DFT results

ZrHfSe2Te2 in No. 156, In substitutional on Zr (InZr) (site 1 of 2), on 1 of 6 sublattice sites by optB88-vdW -> DOS near E_F (about ±0.4 eV) 0.264 states/eV per atom
Sn3Te in No. 123, Sb substitutional on Sn (SbSn) (next to 4 Sn and 2 Te), on 1 of 24 sublattice sites by r²SCAN -> DOS near E_F (about ±0.4 eV) 0.415 states/eV per atom
Mg2BaSi2 in No. 139 by OFR2 -> DOS near E_F (about ±0.4 eV) 0.280 states/eV per atom
Cu2Pd7 in No. 12 by optPBE-vdW -> DOS near E_F (about ±0.4 eV) 1.359 states/eV per atom
CoIn4 in R-3m by r2SCAN+rVV10 -> DOS near E_F (about ±0.4 eV) 0.431 states/eV per atom
AgVTiZr3 in No. 139 by WC (remark: doubtful) -> DOS near E_F (about ±0.4 eV) 1.238 states/eV per atom, spin polarization P close to the Fermi level -6.02 %, maximum atom-resolved spin moment 1.184 Bohr magnetons
CuRuO4 in No. 30, Ti substitutional on Ru (TiRu), on 1 of 4 sublattice sites by PBEsol -> DOS near E_F (about ±0.4 eV) 0.611 states/eV per atom, spin polarization P close to the Fermi level -3.40 %, total spin moment m_s of the cell 0.939 Bohr magnetons, maximum atom-resolved spin moment 0.314 Bohr magnetons
PuPd2 in Fd-3m by PBEsol -> DOS near E_F (about ±0.4 eV) 2.290 states/eV per atom, spin polarization P close to the Fermi level 78.68 %, maximum atom-resolved spin moment 5.042 Bohr magnetons
Cu4AgTb in No. 216, Zn substitutional on Ag (ZnAg), on 1 of 4 sublattice sites by r²SCAN -> DOS near E_F (about ±0.4 eV) 1.024 states/eV per atom, spin polarization P close to the Fermi level -57.25 %, total spin moment m_s of the cell 24.58 Bohr magnetons, maximum atom-resolved spin moment 6.058 Bohr magnetons
SrCuO2 in Cmcm, In substituting for Sr, 1 in 8 by PBEsol -> DOS near E_F (about ±0.4 eV) 0.229 states/eV per atom
AlNb2HfC2 in No. 194 by PBEsol+SOC -> DOS near E_F (about ±0.4 eV) 0.304 states/eV per atom
PtBi2 in P-3m1, Sb substituting for Bi, 16.7% Sb by r²SCAN -> DOS near E_F (about ±0.4 eV) 0.525 states/eV per atom
AlPt2CaGe in No. 129 by HSE12 -> DOS near E_F (about ±0.4 eV) 0.421 states/eV per atom, second-order elastic constant C11 117.7 GPa, second-order elastic constant C12 69.23 GPa, second-order elastic constant C13 122.2 GPa, second-order elastic constant C33 178.2 GPa, second-order elastic constant C44 44.09 GPa
Fe11Si5 in Pm-3m, Sb substituting for Si (site 2 of 3), 20% Sb by PBEsol -> DOS near E_F (about ±0.4 eV) 0.830 states/eV per atom, spin polarization P close to the Fermi level 20.52 %, total spin moment m_s of the cell 13.57 Bohr magnetons, maximum atom-resolved spin moment 2.689 Bohr magnetons
InAuNi4 in No. 216, neutral antisite Ni on the In sublattice (NiIn), simulation box of 24 atoms by optB88-vdW (remark: not the ground state; doubtful) -> DOS near E_F (about ±0.4 eV) 1.238 states/eV per atom
La5GaAl2 in I4/mcm, neutral Ga vacancy, 32-atom cell by HSE06 -> DOS near E_F (about ±0.4 eV) 0.774 states/eV per atom
Al8Hf3Sc in No. 8 by HSE06 -> DOS near E_F (about ±0.4 eV) 0.277 states/eV per atom
MoNbS3Se in No. 8, P substitutional on Se (PSe) (next to 3 Mo), on 1 of 6 sublattice sites by rVV10 -> DOS near E_F (about ±0.4 eV) 0.474 states/eV per atom, spin polarization P close to the Fermi level 1.19 %, maximum atom-resolved spin moment 0.145 Bohr magnetons
Sn3Ge3Si in No. 1, neutral antisite Ge on the Sn sublattice (GeSn) (site 1 of 6), simulation box of 42 atoms by N12 (remark: doubtful) -> DOS near E_F (about ±0.4 eV) 0.103 states/eV per atom
Au2SbF8 in No. 12 by rev-vdW-DF2 -> DOS near E_F (about ±0.4 eV) 0.087 states/eV per atom
Ni7Fe5Mn2 in No. 123 by AM05 -> DOS near E_F (about ±0.4 eV) 1.029 states/eV per atom, spin polarization P close to the Fermi level 1.66 %, maximum atom-resolved spin moment 2.572 Bohr magnetons
Hf3S2Te4 in No. 156 by HISS (remark: doubtful) -> DOS near E_F (about ±0.4 eV) 0.077 states/eV per atom
PrNiON in Pmmm by vdW-DF2 -> DOS near E_F (about ±0.4 eV) 0.958 states/eV per atom, spin polarization P close to the Fermi level 56.96 %, maximum atom-resolved spin moment 1.635 Bohr magnetons
InAu2Hf2 in No. 136, Pb substitutional on In (PbIn), on 1 of 8 sublattice sites by PBEsol -> DOS near E_F (about ±0.4 eV) 0.565 states/eV per atom